Relaxed structures from a DFT study of C on Si's site near the interface of nitrided SiO2 on 4H-SiC(11-20)

They can include metastable forms and reference structures, such as a clean host or a free molecule. Learned potentials proposed many of the starting structures, and made any amorphous part.

A periodic cell (C69H4N12O60Si106, charge +2), relaxed in r2SCAN:
251
Lattice="10.6618 0 0 0 10.0772 0 0.2082 1.0451 27.3764" pbc="T T T"
Si 2.618 0.177 0.586
C 2.707 2.14 0.561
Si 0.93 2.887 0.625
Si 8.005 0.409 0.72
Si 9.926 5.401 0.678
Si 6.184 7.827 0.707
C 6.287 9.701 0.705
Si 6.25 2.865 0.774
Si 4.567 5.301 0.769
Si 0.919 7.853 0.775
N 7.833 2.161 0.923
N 0.85 4.65 0.868
N 6.189 4.617 0.909
N 4.61 7.048 0.924
N 9.995 7.145 0.937
N 0.99 9.613 0.863
C 0.024 2.136 2.138
C 8.918 4.679 2.139
C 3.6 9.669 2.134
Si 0.06 0.247 2.171
Si 5.361 0.274 2.196
Si 3.561 2.753 2.19
Si 8.893 2.789 2.177
C 3.565 4.65 2.226
Si 1.8 5.286 2.201
Si 7.146 5.3 2.196
C 1.855 7.163 2.238
C 7.186 7.183 2.167
Si 3.629 7.765 2.212
Si 8.963 7.811 2.206
C 8.945 9.711 2.17
C 5.331 2.157 2.251
Si 2.71 0.225 3.711
Si 8.056 0.259 3.736
C 2.682 2.124 3.732
Si 0.901 2.759 3.716
Si 9.804 5.292 3.733
Si 6.281 7.811 3.737
C 0.924 9.693 3.75
C 6.269 9.701 3.733
C 8.049 2.162 3.763
Si 6.252 2.778 3.761
C 0.92 4.648 3.76
C 6.269 4.669 3.768
Si 4.473 5.286 3.759
C 4.495 7.183 3.781
C 9.818 7.188 3.802
Si 0.946 7.803 3.772
Si 0.052 0.245 5.287
Si 5.387 0.248 5.276
C 0.04 2.136 5.281
C 5.371 2.144 5.299
Si 3.583 2.76 5.274
Si 8.926 2.764 5.298
C 3.595 4.649 5.301
C 8.932 4.662 5.297
Si 1.808 5.279 5.29
Si 7.152 5.295 5.286
C 1.813 7.173 5.321
C 7.165 7.184 5.276
Si 3.616 7.804 5.315
Si 8.931 7.815 5.343
C 3.602 9.691 5.273
C 8.934 9.693 5.281
C 2.704 2.139 6.826
C 8.05 2.104 6.847
Si 0.918 2.758 6.819
Si 6.27 2.763 6.829
C 0.922 4.654 6.835
C 6.286 4.661 6.839
Si 4.5 5.281 6.827
Si 9.802 5.312 6.849
C 4.538 7.174 6.849
Si 6.331 7.813 6.835
C 0.941 9.686 6.83
C 6.272 9.689 6.813
Si 2.717 10.324 6.822
Si 8.059 10.274 6.838
Si 0.913 7.809 6.864
C 9.734 7.241 6.993
C 7.378 7.239 8.343
C 5.378 2.137 8.356
C 10.697 2.098 8.362
Si 8.934 2.743 8.364
Si 3.597 2.764 8.363
C 3.611 4.648 8.36
C 8.943 4.617 8.356
Si 1.832 5.282 8.355
Si 7.207 5.31 8.355
C 1.853 7.173 8.351
Si 3.631 7.805 8.372
C 8.953 7.81 8.372
C 8.95 9.475 8.355
C 3.611 9.691 8.358
Si 5.39 10.324 8.353
Si 10.708 10.271 8.381
C 9.745 7.238 9.703
C 2.713 2.138 9.91
C 8.057 2.101 9.894
Si 0.925 2.751 9.898
Si 6.278 2.762 9.879
C 0.933 4.65 9.884
C 6.297 4.659 9.882
Si 4.514 5.279 9.886
Si 9.809 5.301 9.856
C 4.552 7.175 9.88
Si 0.931 7.805 9.861
Si 6.343 7.807 9.873
C 0.956 9.682 9.919
C 6.287 9.684 9.871
Si 2.731 10.321 9.914
Si 8.071 10.275 9.892
C 5.398 2.148 11.411
C 10.719 2.125 11.439
Si 8.935 2.74 11.447
C 8.941 4.644 11.419
C 3.634 4.659 11.421
Si 1.839 5.262 11.417
Si 7.163 5.283 11.431
C 1.843 7.168 11.377
C 7.192 7.178 11.405
Si 3.65 7.797 11.435
Si 8.967 7.805 11.376
C 3.624 9.693 11.446
C 8.957 9.685 11.429
Si 5.413 10.326 11.416
Si 3.602 2.767 11.454
Si 10.735 10.309 11.484
Si 9.86 5.274 12.94
C 9.907 7.163 12.89
C 6.311 9.689 12.94
C 2.689 2.144 13.031
C 8.041 2.126 13.025
Si 0.911 2.718 13.011
Si 6.268 2.77 12.975
C 0.951 4.621 12.963
C 6.285 4.659 13.002
Si 4.497 5.286 12.991
C 4.564 7.17 12.998
Si 1.014 7.787 12.959
Si 6.334 7.798 12.973
Si 2.727 10.338 13.012
Si 8.084 10.302 13.011
C 0.969 9.672 13.067
N 5.246 2.137 14.244
N 2.034 7.1 14.208
N 10.596 1.999 14.316
N 3.511 4.622 14.296
N 7.348 7.132 14.252
N 9.038 9.57 14.318
Si 1.903 5.365 14.405
Si 8.957 7.809 14.408
Si 5.373 10.454 14.381
Si 9.014 2.766 14.534
Si 3.665 2.871 14.478
C 9.021 4.667 14.529
Si 7.258 5.371 14.464
Si 3.607 7.819 14.482
C 3.672 9.684 14.479
Si 10.627 10.326 14.579
H 3.173 10.035 15.393
O 6.39 10.1 15.567
O 0.941 5.147 15.714
O 9.695 7.11 15.691
H 8.423 2.257 15.789
O 6.47 4.924 15.793
Si 10.004 5.498 15.913
O 4.196 7.301 15.892
O 3.159 2.514 15.99
O 0.459 9.879 16.076
O 4.166 4.669 17.105
Si 5.748 5.037 17.227
Si 6.412 10.006 17.163
Si 3.343 3.313 17.421
O 9.541 5.074 17.394
Si 4.646 7.584 17.427
O 5.14 9.113 17.588
O 7.789 9.326 17.587
O 6.413 1.41 17.747
O 5.854 6.557 17.748
Si 0.545 9.961 17.727
O 0.396 1.438 18.097
O 1.901 3.568 18.067
O 6.421 3.985 18.236
O 1.972 9.427 18.262
O 3.427 7.322 18.445
O 4.23 2.496 18.508
O 10.089 9.131 18.566
Si 5.84 2.553 18.712
Si 0.937 2.654 19.001
Si 9.867 5.02 18.987
Si 8.536 9.27 19.018
O 0.433 6.032 19.313
Si 2.755 8.492 19.341
O 10.306 3.525 19.412
O 7.887 8.011 19.79
O 8.607 5.483 19.899
O 8.274 10.579 19.945
O 3.967 9.282 20.054
O 6.319 2.313 20.215
O 1.795 2.144 20.265
O 1.788 7.897 20.494
Si 0.66 6.777 20.741
Si 8.427 6.855 20.77
Si 7.213 1.191 20.968
O 9.897 7.39 21.229
Si 4.564 9.77 21.471
O 6.149 10.137 21.46
Si 2.342 1.82 21.736
O 3.739 1.032 21.812
O 1.035 5.702 21.9
O 7.459 6.621 22.034
O 8.055 1.952 22.129
O 1.173 0.957 22.47
O 4.291 8.592 22.547
O 2.638 3.154 22.614
O 9.674 4.115 22.643
O 6.993 4.212 22.943
Si 8.32 3.274 23.036
Si 0.176 5.149 23.16
Si 6.83 5.79 23.288
O 5.296 6.306 23.561
Si 4.931 7.881 23.842
O 10.181 6.36 23.983
O 6.381 8.538 24.069
Si 1.016 10.834 24.063
Si 2.306 3.38 24.178
O 1.193 4.53 24.248
O 10.13 10.716 24.447
O 1.889 9.571 24.534
O 8.579 2.792 24.573
O 7.679 5.983 24.671
O 1.654 2.045 24.82
O 7.554 10.527 25.049
O 3.591 3.745 25.081
Si 9.086 6.659 25.105
O 4.002 8.214 25.149
O 8.882 8.26 25.06
Si 8.891 1.339 25.192
Si 7.426 8.935 25.2
Si 2.839 9.162 25.766
Si 4.028 4.002 26.601
O 9.514 6.135 26.59
O 6.903 8.396 26.636
O 3.38 10.483 26.624
O 9.171 1.337 26.79
O 5.579 3.484 26.834
H 0.384 3.625 26.775
O 1.881 8.367 26.816
O 4.09 5.629 26.85
H 5.963 11.088 27.184

A periodic cell (C69H4N12O60Si106, charge +1, net moment 1 μB), relaxed in HSE06:
251
Lattice="10.6618 0 0 0 10.0772 0 0.2082 1.0451 27.3764" pbc="T T T"
Si 2.631 0.169 0.613
C 2.721 2.131 0.584
Si 8.016 0.405 0.743
Si 0.948 2.884 0.655
Si 9.947 5.39 0.707
Si 6.202 7.815 0.731
C 6.305 9.689 0.724
Si 6.262 2.853 0.805
Si 4.59 5.283 0.8
Si 0.937 7.845 0.799
N 7.846 2.151 0.947
N 0.868 4.644 0.881
N 6.209 4.603 0.928
N 4.632 7.033 0.939
N 1.006 9.604 0.882
N 10.017 7.134 0.965
C 3.62 9.657 2.144
Si 0.074 0.241 2.187
Si 5.375 0.263 2.212
C 0.037 2.128 2.152
Si 3.579 2.742 2.213
Si 8.909 2.78 2.198
C 3.578 4.639 2.24
C 8.931 4.671 2.155
Si 1.815 5.272 2.221
Si 7.161 5.282 2.22
C 1.876 7.153 2.249
C 7.206 7.169 2.18
Si 3.648 7.751 2.224
Si 8.978 7.799 2.228
C 8.963 9.701 2.18
C 5.343 2.144 2.267
Si 2.722 0.217 3.715
Si 8.068 0.255 3.741
C 2.689 2.114 3.739
Si 0.916 2.751 3.728
Si 6.299 7.796 3.743
C 6.29 9.687 3.742
C 8.063 2.159 3.778
Si 6.267 2.766 3.775
C 0.929 4.643 3.766
C 6.28 4.659 3.779
Si 4.489 5.271 3.773
Si 9.819 5.282 3.752
C 4.514 7.172 3.787
C 9.83 7.182 3.825
Si 0.952 7.795 3.77
C 0.941 9.686 3.757
Si 0.066 0.245 5.283
Si 5.398 0.233 5.272
C 0.049 2.134 5.285
C 5.375 2.122 5.296
Si 3.595 2.746 5.277
Si 8.941 2.757 5.315
C 3.593 4.636 5.299
C 8.941 4.671 5.315
Si 1.816 5.265 5.294
Si 7.16 5.276 5.303
C 1.816 7.165 5.311
C 7.179 7.171 5.293
Si 3.61 7.795 5.297
Si 8.937 7.823 5.349
C 3.617 9.681 5.273
C 8.953 9.691 5.279
C 2.709 2.136 6.825
Si 6.268 2.727 6.824
Si 0.932 2.757 6.817
C 6.267 4.614 6.822
C 0.924 4.658 6.839
Si 4.494 5.259 6.823
C 4.492 7.158 6.826
Si 0.981 7.82 6.846
Si 6.263 7.796 6.792
C 0.961 9.69 6.828
C 6.285 9.672 6.817
Si 8.076 10.25 6.821
Si 2.737 10.323 6.812
C 8.055 2.083 6.851
Si 9.813 5.305 6.874
C 9.76 7.277 7.043
C 6.975 7.088 8.34
C 1.855 7.172 8.35
Si 5.393 10.308 8.346
C 5.374 2.118 8.352
C 10.698 2.112 8.356
Si 8.928 2.735 8.365
Si 3.603 2.753 8.362
C 3.606 4.64 8.359
C 8.913 4.627 8.354
Si 7.135 5.235 8.357
Si 1.839 5.274 8.356
Si 3.631 7.794 8.362
C 9.36 7.942 8.352
C 9.004 9.44 8.353
C 3.616 9.683 8.356
Si 0.102 10.303 8.37
C 9.768 7.275 9.659
Si 9.809 5.299 9.835
C 2.707 2.137 9.905
C 8.052 2.082 9.882
Si 6.266 2.729 9.883
Si 0.926 2.753 9.897
C 6.268 4.616 9.896
C 0.922 4.655 9.875
Si 4.498 5.263 9.891
C 4.5 7.163 9.901
Si 0.988 7.818 9.858
Si 6.271 7.797 9.892
C 0.963 9.688 9.918
C 6.289 9.673 9.868
Si 8.079 10.25 9.887
Si 2.741 10.322 9.905
Si 8.954 7.823 11.345
C 5.379 2.135 11.409
C 10.706 2.127 11.425
Si 8.925 2.738 11.431
C 3.612 4.651 11.419
C 8.928 4.656 11.396
Si 1.826 5.259 11.412
Si 7.149 5.277 11.418
C 1.831 7.168 11.381
C 7.184 7.176 11.384
Si 3.626 7.795 11.438
C 3.619 9.69 11.441
C 8.952 9.693 11.429
Si 5.407 10.317 11.407
Si 3.591 2.76 11.451
Si 10.728 10.311 11.475
C 0.928 4.62 12.947
Si 9.845 5.281 12.918
C 9.89 7.168 12.858
Si 0.995 7.789 12.94
C 6.303 9.688 12.935
C 2.667 2.141 13.024
C 8.023 2.132 13.008
Si 0.892 2.717 12.996
Si 6.25 2.768 12.96
C 6.267 4.658 12.991
Si 4.48 5.285 12.978
C 4.555 7.168 12.991
Si 6.325 7.795 12.951
Si 2.713 10.336 12.993
Si 8.076 10.303 12.993
C 0.957 9.675 13.06
N 5.224 2.138 14.229
N 2.016 7.099 14.189
N 7.336 7.133 14.229
N 10.572 2 14.295
N 3.489 4.621 14.281
N 9.021 9.573 14.308
Si 1.884 5.367 14.379
Si 7.246 5.379 14.44
Si 8.944 7.815 14.365
Si 5.354 10.454 14.36
Si 8.996 2.771 14.507
Si 3.647 2.872 14.458
C 9.004 4.674 14.507
Si 3.587 7.819 14.46
C 3.656 9.684 14.461
Si 10.603 10.328 14.557
H 3.15 10.038 15.368
O 9.683 7.117 15.65
O 6.353 10.118 15.568
O 0.924 5.152 15.69
H 8.409 2.28 15.77
O 6.465 4.943 15.778
Si 9.991 5.511 15.879
O 4.157 7.314 15.885
O 3.154 2.525 15.98
O 0.439 9.908 16.07
O 4.158 4.678 17.09
Si 5.736 5.052 17.202
Si 6.376 10.014 17.155
Si 3.337 3.325 17.402
O 9.545 5.114 17.375
Si 4.619 7.592 17.41
O 5.108 9.119 17.582
O 7.743 9.331 17.601
O 5.828 6.568 17.731
Si 0.53 9.973 17.713
O 6.391 1.413 17.753
O 0.417 1.445 18.113
O 1.904 3.579 18.065
O 6.41 3.999 18.212
O 1.939 9.41 18.265
O 3.414 7.324 18.444
O 4.222 2.518 18.496
O 10.056 9.166 18.548
Si 5.829 2.573 18.697
Si 0.937 2.676 19
Si 9.865 5.042 18.962
Si 8.511 9.294 19.015
O 0.435 6.034 19.32
Si 2.738 8.488 19.339
O 10.294 3.543 19.378
O 7.891 8.037 19.808
O 8.609 5.509 19.876
O 8.255 10.602 19.942
O 3.945 9.279 20.057
O 6.311 2.347 20.201
O 1.774 2.2 20.291
O 1.786 7.887 20.501
Si 0.657 6.772 20.748
Si 8.43 6.865 20.765
Si 7.196 1.223 20.958
O 9.898 7.388 21.232
O 6.128 10.172 21.441
Si 4.55 9.783 21.462
Si 2.336 1.846 21.748
O 3.719 1.039 21.794
O 1.025 5.702 21.91
O 7.465 6.62 22.027
O 8.037 1.98 22.119
O 1.173 0.982 22.485
O 4.306 8.612 22.548
O 2.665 3.16 22.639
O 9.67 4.122 22.669
Si 8.311 3.284 23.047
O 6.993 4.23 22.958
Si 0.177 5.153 23.179
Si 6.839 5.81 23.295
O 5.307 6.329 23.558
Si 4.935 7.901 23.848
O 10.192 6.362 24.008
O 6.385 8.547 24.086
Si 1.017 10.853 24.078
Si 2.323 3.39 24.2
O 1.207 4.535 24.249
O 1.885 9.59 24.548
O 10.132 10.739 24.456
O 8.562 2.785 24.575
O 7.693 6 24.67
O 1.658 2.059 24.828
O 3.599 3.748 25.111
Si 9.098 6.666 25.131
O 3.993 8.232 25.139
O 8.886 8.264 25.071
O 7.559 10.524 25.056
Si 8.888 1.342 25.207
Si 7.431 8.935 25.22
Si 2.835 9.174 25.78
Si 4.044 3.994 26.635
O 9.528 6.147 26.609
O 6.913 8.399 26.65
O 3.381 10.486 26.636
O 9.166 1.342 26.798
H 0.413 3.622 26.799
O 1.882 8.375 26.822
O 5.593 3.474 26.859
O 4.115 5.618 26.874
H 5.977 11.077 27.207

A periodic cell (C69H4N12O60Si106), relaxed in HSE06:
251
Lattice="10.6618 0 0 0 10.0772 0 0.2082 1.0451 27.3764" pbc="T T T"
Si 2.631 0.167 0.626
C 2.721 2.129 0.591
Si 0.948 2.881 0.667
Si 9.949 5.387 0.714
Si 6.202 7.813 0.743
C 6.304 9.687 0.73
Si 8.015 0.401 0.754
Si 6.262 2.85 0.814
Si 4.591 5.281 0.812
Si 0.938 7.841 0.809
N 7.847 2.148 0.945
N 0.872 4.642 0.884
N 6.211 4.601 0.929
N 4.632 7.031 0.944
N 1.005 9.602 0.884
N 10.016 7.132 0.959
C 3.619 9.655 2.15
Si 0.075 0.235 2.199
Si 5.375 0.261 2.224
C 0.038 2.124 2.157
Si 3.58 2.74 2.226
Si 8.909 2.775 2.205
C 3.58 4.637 2.246
C 8.933 4.666 2.154
Si 1.816 5.269 2.231
Si 7.163 5.281 2.227
C 7.208 7.168 2.183
Si 3.648 7.749 2.238
Si 8.983 7.795 2.235
C 8.963 9.697 2.184
C 5.343 2.143 2.271
C 1.878 7.15 2.253
Si 2.72 0.213 3.73
C 2.691 2.112 3.746
Si 0.917 2.747 3.741
C 6.285 9.689 3.747
Si 8.067 0.247 3.755
C 8.061 2.151 3.776
Si 6.269 2.765 3.784
C 0.934 4.639 3.771
C 6.282 4.658 3.781
Si 4.492 5.272 3.784
Si 9.823 5.277 3.757
C 4.513 7.172 3.795
C 9.837 7.176 3.816
Si 0.961 7.789 3.787
Si 6.296 7.797 3.755
C 0.94 9.682 3.762
Si 0.058 0.233 5.297
Si 5.394 0.236 5.286
C 0.046 2.126 5.286
C 5.379 2.133 5.306
Si 3.596 2.749 5.29
Si 8.938 2.752 5.315
C 3.603 4.64 5.309
C 8.94 4.654 5.303
Si 1.821 5.267 5.307
Si 7.167 5.283 5.304
C 1.824 7.164 5.33
C 7.178 7.174 5.285
Si 3.625 7.792 5.325
C 3.615 9.681 5.28
C 8.945 9.683 5.287
Si 8.941 7.802 5.354
C 2.706 2.131 6.827
C 8.052 2.095 6.847
Si 0.925 2.748 6.826
Si 6.278 2.752 6.836
C 0.925 4.648 6.836
C 6.289 4.653 6.842
Si 4.509 5.271 6.837
Si 6.337 7.801 6.835
C 0.949 9.679 6.832
C 6.278 9.681 6.816
Si 2.718 10.314 6.821
Si 8.064 10.262 6.838
Si 9.811 5.305 6.858
C 4.547 7.167 6.853
Si 0.915 7.798 6.864
C 9.735 7.239 7.007
C 1.857 7.169 8.348
C 7.387 7.238 8.342
C 8.953 7.792 8.349
Si 5.388 10.315 8.346
C 5.374 2.131 8.352
C 10.693 2.091 8.355
Si 8.935 2.735 8.364
Si 3.6 2.755 8.362
C 3.608 4.642 8.358
C 8.94 4.611 8.353
Si 1.834 5.277 8.355
Si 7.211 5.306 8.356
Si 3.63 7.796 8.361
C 8.947 9.465 8.352
C 3.612 9.685 8.355
Si 10.7 10.259 8.368
C 9.739 7.236 9.692
Si 9.805 5.299 9.849
Si 0.922 7.796 9.838
C 2.703 2.133 9.901
C 8.048 2.094 9.883
Si 0.919 2.744 9.886
Si 6.275 2.754 9.871
C 0.923 4.646 9.875
C 6.289 4.654 9.875
Si 4.513 5.275 9.878
C 4.553 7.171 9.872
Si 6.343 7.802 9.852
C 0.95 9.677 9.912
C 6.28 9.682 9.869
Si 2.721 10.313 9.895
Si 8.066 10.261 9.868
Si 8.956 7.802 11.341
C 5.382 2.147 11.399
C 10.702 2.12 11.422
Si 8.921 2.735 11.429
Si 3.592 2.763 11.437
C 8.925 4.64 11.406
C 3.62 4.656 11.409
Si 1.831 5.261 11.398
Si 7.154 5.285 11.416
C 1.836 7.167 11.36
C 7.182 7.179 11.394
Si 3.639 7.793 11.409
C 3.615 9.691 11.432
C 8.942 9.685 11.419
Si 5.402 10.32 11.394
Si 10.718 10.301 11.457
C 0.932 4.616 12.941
Si 9.847 5.276 12.912
C 9.896 7.162 12.867
Si 1.001 7.783 12.921
Si 6.322 7.795 12.941
C 6.298 9.69 12.93
C 2.667 2.139 13.015
C 8.02 2.125 13.009
Si 0.89 2.713 12.983
Si 6.251 2.767 12.952
C 6.267 4.658 12.989
Si 4.481 5.286 12.967
C 4.554 7.169 12.983
Si 2.709 10.332 12.977
Si 8.075 10.295 12.979
C 0.955 9.671 13.053
N 5.222 2.138 14.225
N 2.016 7.098 14.185
N 7.335 7.133 14.228
N 10.574 1.997 14.292
N 3.491 4.621 14.276
N 9.018 9.57 14.306
Si 5.35 10.454 14.346
Si 3.644 2.871 14.442
Si 1.884 5.366 14.367
Si 7.248 5.38 14.43
Si 3.585 7.819 14.443
Si 8.947 7.81 14.358
Si 8.996 2.765 14.499
C 9.005 4.669 14.506
C 3.652 9.684 14.451
Si 10.601 10.324 14.54
H 3.143 10.038 15.356
O 6.341 10.12 15.566
O 0.925 5.154 15.686
O 9.674 7.115 15.659
H 8.416 2.278 15.768
O 6.47 4.945 15.777
Si 9.991 5.509 15.868
O 4.154 7.321 15.88
O 3.151 2.527 15.973
O 0.434 9.912 16.068
O 4.157 4.681 17.09
Si 6.371 10.015 17.148
Si 5.736 5.055 17.192
Si 3.336 3.326 17.388
O 9.552 5.11 17.373
Si 4.616 7.594 17.4
O 5.107 9.12 17.59
O 7.738 9.332 17.599
O 5.824 6.57 17.73
Si 0.526 9.976 17.703
O 6.393 1.411 17.758
O 0.42 1.444 18.122
O 1.907 3.579 18.066
O 6.406 4.003 18.211
O 1.933 9.409 18.264
O 3.416 7.327 18.445
O 4.219 2.518 18.487
O 10.054 9.172 18.547
Si 5.826 2.576 18.69
Si 0.942 2.678 19.001
Si 9.87 5.042 18.954
Si 8.508 9.298 19.009
O 0.439 6.036 19.319
Si 2.736 8.49 19.334
O 10.301 3.547 19.383
O 7.892 8.041 19.809
O 8.615 5.512 19.873
O 8.251 10.605 19.94
O 3.937 9.287 20.058
O 6.305 2.352 20.198
O 1.777 2.207 20.298
O 1.789 7.888 20.501
Si 0.658 6.773 20.746
Si 8.433 6.868 20.761
Si 7.192 1.229 20.952
O 9.901 7.392 21.229
O 6.125 10.177 21.439
Si 4.548 9.786 21.462
O 3.719 1.042 21.801
Si 2.336 1.851 21.755
O 1.024 5.704 21.91
O 7.468 6.62 22.024
O 8.033 1.986 22.113
O 1.173 0.986 22.49
O 4.309 8.612 22.546
O 2.667 3.163 22.648
O 9.67 4.124 22.67
Si 8.31 3.286 23.047
O 6.994 4.234 22.956
Si 0.176 5.157 23.18
Si 6.842 5.814 23.296
O 5.308 6.332 23.554
Si 4.935 7.904 23.85
O 10.189 6.367 24.004
O 6.386 8.546 24.086
Si 1.016 10.856 24.085
Si 2.324 3.395 24.21
O 1.207 4.541 24.248
O 10.129 10.742 24.455
O 8.56 2.784 24.572
O 1.887 9.595 24.551
O 7.696 6.002 24.669
O 1.653 2.065 24.832
O 7.558 10.524 25.046
O 3.598 3.752 25.119
Si 9.1 6.669 25.137
O 3.989 8.237 25.136
O 8.883 8.266 25.071
Si 8.884 1.342 25.213
Si 7.428 8.937 25.226
Si 2.835 9.178 25.79
Si 4.043 3.994 26.649
O 9.536 6.145 26.607
O 3.381 10.491 26.638
O 6.907 8.404 26.651
O 9.159 1.337 26.799
H 0.418 3.621 26.806
O 1.881 8.375 26.823
O 5.593 3.474 26.862
O 4.116 5.619 26.879
H 5.975 11.076 27.214
